crystal	symmetry	case	functional	result
Ba2TiSnO6	P4mm, #99	(001) plane strained biaxially by +2%, remaining dimensions unchanged	PET-OMAD-S (machine-learned potential)	strain-induced change in total energy 11.68 meV/atom; average in-plane stress (tensile positive) 6.611 GPa
anatase (TiO2)	-	applied [110]–[001] shear of +3%	PET-MAD-S 1.6 (machine-learned potential)	strain-induced change in total energy 1.176 meV/atom; shear component of the stress tensor 1.188 GPa
BaTiO3	Amm2, #38	+3% axial strain in the [010] direction	PET-OMat-S (machine-learned potential)	strain-induced change in total energy 4.937 meV/atom; stress along the uniaxial loading direction (positive for tension) 3.588 GPa
ordered Ge0.5Si5.5C	R3m, #160	(0001) plane strained biaxially by +2.4%, remaining dimensions unchanged	PET-OMat-S (machine-learned potential)	strain-induced change in total energy 12.98 meV/atom; average in-plane stress (tensile positive) 4.697 GPa